First-principles data

Calculations on a tetragonal GaMoTa2(110) slab in P4/mmm (4.7 Å film) with HSE06 (remark: doubtful: it includes the strain energy of another functional's geometry) yield a surface energy per unit area of 2.16 J m-2.
With PBEsol, we obtain for a tetragonal Al4CoRu3(100) slab in I4/mmm (8.3 Å film) a surface energy per unit area of 2.54 J m-2.
Calculations on the (11-20) surface of CoPt3 in R-3m (6.8 Å film) with MEAM (force field) yield a surface energy per unit area of 2.17 J m-2.
With PET-MAD-S 1.6 (machine-learned potential), we obtain for a cubic AlCuRh2(110) slab in Fm-3m (4.2 Å film) a surface energy per unit area of 2.17 J m-2.
Calculations on a tetragonal GaNi2Si(110) slab in P4/mmm (7.9 Å film) with MS-PBEl (remark: doubtful: it includes the strain energy of another functional's geometry) yield a surface energy per unit area of 1.15 J m-2.
With WC, we obtain for a tetragonal Ga4PdSc5(110) slab in P4/mmm (7.0 Å film) (remark: doubtful: it includes the strain energy of another functional's geometry) a surface energy per unit area of 1.46 J m-2.
With PET-OMAD-S (machine-learned potential), we obtain for a cubic AlAgYLa(110) slab in F-43m (5.2 Å film) a surface energy per unit area of 0.85 J m-2.
Calculations on the (110) surface of TiNi2Al in Fm-3m (6.2 Å film) with WC (remark: doubtful: it includes the strain energy of another functional's geometry) yield a surface energy per unit area of 2.00 J m-2.
With PBEsol, we obtain for the (11-20) surface of PbSnPo2 in R-3m (9.2 Å film) a surface energy per unit area of 0.29 J m-2.
Calculations on a tetragonal InCuHf2(100) slab in I4/mmm (4.4 Å film) with HSE06 (remark: doubtful: it includes the strain energy of another functional's geometry) yield a surface energy per unit area of 1.60 J m-2.
With HISS, we obtain for an orthorhombic Nb2MgS4(001) slab in Pnnm (6.7 Å film) (remark: doubtful: it includes the strain energy of another functional's geometry) a surface energy per unit area of 1.58 J m-2.
With SG4, we obtain for the (100) surface of Ca6ZnGa in I4/mmm (13.1 Å film) (remark: doubtful: it includes the strain energy of another functional's geometry) a surface energy per unit area of 0.63 J m-2.
Calculations on a monoclinic YS2(010) slab in C2/m (4.3 Å film) with r2SCAN+SOC (remark: doubtful: it includes the strain energy of another functional's geometry) yield a surface energy per unit area of 0.66 J m-2.
Calculations on a hexagonal LuTeH(11-20) slab in P-6m2 (5.8 Å film) with HISS (remark: doubtful: it includes the strain energy of another functional's geometry) yield a surface energy per unit area of 0.86 J m-2.
Calculations on a monoclinic Ge2SbTe4(110) slab in C2/m (3.9 Å film) with r2SCAN+SOC (remark: doubtful: it includes the strain energy of another functional's geometry) yield a surface energy per unit area of 0.19 J m-2.
With PBEsol, we obtain for a hexagonal CrMo2WN4(11-20) slab in P-6m2 (5.6 Å film) a surface energy per unit area of 2.62 J m-2.
Calculations on a trigonal NbZr2CN2(11-20) slab in P-3m1 (9.6 Å film) with PBEsol yield a surface energy per unit area of 2.83 J m-2.
Calculations on the (11-20) surface of Mn4AuC2As in P-6m2 (5.9 Å film) with HSE06 (remark: doubtful: it includes the strain energy of another functional's geometry) yield a surface energy per unit area of 1.05 J m-2.
With rev-vdW-DF2, we obtain for a tetragonal ZnMg5(110) slab in P4/mmm (4.5 Å film) (remark: doubtful: it includes the strain energy of another functional's geometry) a surface energy per unit area of 0.76 J m-2.
Calculations on an orthorhombic NiDySi2(001) slab in Cmcm (3.9 Å film) with PBEsol (remark: not the ground state) yield a surface energy per unit area of 1.71 J m-2.
With HSE06, we obtain for a tetragonal SrRbCl2Br(100) slab in P4/mbm (11.4 Å film) a surface energy per unit area of 0.22 J m-2.
With r2SCAN, we obtain for the (001) surface of PtPd2Cu in Cmcm (5.7 Å film) a surface energy per unit area of 1.80 J m-2.
With r2SCAN, we obtain for a trigonal CuNi2Co2(10-10) slab in P-3m1 (8.5 Å film) (remark: doubtful: it includes the strain energy of another functional's geometry) a surface energy per unit area of 2.60 J m-2.
Calculations on a monoclinic Mo5Sc(100) slab in C2/m (19.1 Å film) with r2SCAN yield a surface energy per unit area of 3.12 J m-2.
With r2SCAN, we obtain for a trigonal Co2Fe(10-10) slab in P-3m1 (10.2 Å film) a surface energy per unit area of 2.70 J m-2.
Calculations on a rhombohedral KO3Br(11-20) slab in R3m (11.9 Å film) with r2SCAN yield a surface energy per unit area of 0.20 J m-2.
With r2SCAN, we obtain for an orthorhombic Ni2Nb(100) slab in Cmcm (7.8 Å film) (remark: doubtful: it includes the strain energy of another functional's geometry) a surface energy per unit area of 2.63 J m-2.
With r2SCAN, we obtain for a tetragonal GaCu2Ti3(110) slab in P4/mmm (5.9 Å film) a surface energy per unit area of 1.81 J m-2.
With HSE06, we obtain for a hexagonal Rb3OI(11-20) slab in P6_3/mmc (7.7 Å film) a surface energy per unit area of 0.10 J m-2.
With HSEsol, we obtain for a B31 NiSi(001) slab (13.8 Å film) (remark: doubtful: it includes the strain energy of another functional's geometry) a surface energy per unit area of 2.22 J m-2.
With PET-MAD-S 1.6 (machine-learned potential), we obtain for the (11-20) surface of GaAlAsSb in R3m (6.3 Å film) a surface energy per unit area of 0.66 J m-2.
With PET-OMat-S (machine-learned potential), we obtain for a hexagonal PtTbP(11-20) slab in P-6m2 (4.1 Å film) a surface energy per unit area of 1.36 J m-2.